According to SevenNet-0 (machine-learned potential), BaRh2Zn3 [P6/mmm] (remark: doubtful: it relaxed to a cell whose proportions differ from the given one's by over 8%) has a lowest optical phonon frequency at Γ (imaginary shown as negative) of 61.83 cm^-1.
At the PET-MAD-S 1.6 (machine-learned potential) level, Zn2Hg4Se5Te [P3m1] shows a lowest optical phonon frequency at Γ (imaginary shown as negative) of 17.86 cm^-1.
At the HISS level, TiAg [Pmma] (remark: doubtful) shows a lowest optical phonon frequency at Γ (imaginary shown as negative) of -346.0 cm^-1.
At the r2SCAN meta-GGA level, Al5N3P2 [R-3m] shows a lowest optical phonon frequency at Γ (imaginary shown as negative) of 120.0 cm^-1.
According to HSE06+D3(BJ), tantalum tetrafluoride [I4/mmm] (-1% biaxial strain in the (001) plane) has a lowest optical phonon frequency at Γ (imaginary shown as negative) of 93.32 cm^-1.
According to SevenNet-0 (machine-learned potential), RuNiCu [P4mm] (on the lattice of CoNiCu) has a lowest optical phonon frequency at Γ (imaginary shown as negative) of 80.05 cm^-1.
According to r2SCAN meta-GGA, Ag2Cu2TiS4 [I-42m] has a lowest optical phonon frequency at Γ (imaginary shown as negative) of 47.00 cm^-1.
At the PET-OMat-S (machine-learned potential) level, ScCo2Sn [Fm-3m] (at 20 GPa) shows a lowest optical phonon frequency at Γ (imaginary shown as negative) of 223.2 cm^-1.
According to GGA-PBEsol, TiVGe [I4/mmm] (+1% uniaxial strain along [100]) has a lowest optical phonon frequency at Γ (imaginary shown as negative) of 130.6 cm^-1.
At the GGA-PBEsol level, CaAg2GeS4 [I222] shows a lowest optical phonon frequency at Γ (imaginary shown as negative) of 46.60 cm^-1.
According to r2SCAN meta-GGA, ordered BeS0.5Se0.5 [I-42d] has a lowest optical phonon frequency at Γ (imaginary shown as negative) of 167.0 cm^-1, an average ε∞ of 5.287, a static refractive index n(0) averaged over directions of 2.299 and an extraordinary minus ordinary refractive index of 0.000.
At the GGA-PBEsol level, ordered Ti0.5Zr0.5C [R-3m] shows a lowest optical phonon frequency at Γ (imaginary shown as negative) of 225.3 cm^-1, a phonon-limited in-plane resistivity ρab at 300 K of 16.50 uOhm cm, a phonon contribution to the c-axis resistivity at 300 K of 14.21 uOhm cm, an electron-phonon coupling parameter of 0.195 and an electronic mean free path ℓ at 300 K of 19.32 nm.
According to GGA-PBEsol, KNbO3 [Amm2] (+1.6% biaxial strain in the (010) plane) has a lowest optical phonon frequency at Γ (imaginary shown as negative) of -178.9 cm^-1, an average ε∞ of 5.503 and a static refractive index n(0) averaged over directions of 2.346. When unstrained KNbO3 (Amm2) is measured, the electronic permittivity is 4.69 and the refractive index is 2.21 (single crystal).
According to r2SCAN meta-GGA, copper indium sulfide [R3m] has a lowest optical phonon frequency at Γ (imaginary shown as negative) of 44.55 cm^-1.
At the GGA-PBEsol level, YFe2P2 [I4/mmm] (on the lattice of YRu2P2) shows a lowest optical phonon frequency at Γ (imaginary shown as negative) of 115.8 cm^-1.
At the GGA-PBEsol level, ordered Ga0.5Al0.5As0.75Sb0.25 [C2] shows a lowest optical phonon frequency at Γ (imaginary shown as negative) of 71.68 cm^-1.